crystal & case & functional & remark & result \\
\hline
RhCl$_2$(ad) → RhCl(ad) + Cl(ad) on Al/Rh-terminated RhAl(110) precovered with CH at 7.9 × 10¹⁴ cm⁻² & in-plane cell area 1.01 nm² & rev-vdW-DF2 & the barrier may be too high, as the path starts above the reactants' lowest state; the saddle has no imaginary mode on a rigid slab; the surface itself rearranges; the layer rearranges into a higher form than its reference, and a lower one may exist; the search may have missed a lower arrangement of the layer; the barrier may be too low, as DFT didn't follow the whole path & Rh–Cl distance in the transition state, breaking bond 2.87 angstrom; total net Bader charge of the adsorbed species in the TS geometry -1.80 e; ZPE(TS) − ZPE(reactant state) -0.01 eV \\
RhCl(PF3)2* → Rh(PF3)2* + Cl* on Rh(211) precovered with 7.3 CO/nm² & slab area 1.78 × 10⁻¹⁴ cm² per cell & rev-vdW-DF2 & - & Rh–Cl distance in the transition state, breaking bond 2.75 angstrom; ν‡ (magnitude of the imaginary frequency, fixed slab) 21 1/cm; total net Bader charge of the adsorbed species in the TS geometry -0.10 e; ZPE(TS) − ZPE(reactant state) 0.01 eV \\